With a learned potential, harmonic, on a structure that the potential relaxed and DFT didn't, we obtain for C15 ScCo2 a frequency of the softest zone-centre optic mode with a machine-learning interatomic potential (negative when imaginary) of 160 cm^-1, a MLIP highest zone-center phonon frequency without the non-analytical correction of 317 cm^-1, a lowest phonon frequency at cell-doubling wavevectors from a machine-learning potential (negative if imaginary) of 107 cm^-1, a frequency of the most unstable phonon mode with a machine-learned interatomic potential (negative, or 0 if all modes are stable) of 0 cm^-1, an upper limit of the phonon spectrum predicted by an ML potential of 317 cm^-1 and an average vibrational frequency calculated with a machine-learned force field of 191 cm^-1.
Calculations on Fe15GaGe4 in R-3m, No. 166 with r²SCAN yield a site magnetic moment (max.) of 2.72 μB, a magnetic polarization J of 1.77 T, an unsigned degree of spin polarisation at EF of 54 % and a min(E_non-FM) − EFM of 28 meV per magnetic atom.
Calculations on NaSnSbTe3 in P3m1, No. 156 with r²SCAN+rVV10 yield a magnetic moment of 0.00 μ_B/atom.
Calculations on ZrMnAl in Amm2, No. 38 with r²SCAN yield a calculated band gap of 0.00 eV.
With r²SCAN, we obtain for the (111) facet of CaPd3O4 in Pm-3n, No. 223 a surface energy of 1.58 J/m^2.
Calculations on Ba2P7Br in P21/m, No. 11 with r²SCAN yield a cell volume per atom of 26.3 Å3/atom.
With r²SCAN, we obtain for ZnAlON in Pca21, No. 29 a magnetic moment of 0.00 μ_B/atom.
With r²SCAN+rVV10, we obtain for CuMg2InSe4 in Cm, No. 8 a formation energy from the elements of -0.96 eV atom⁻¹.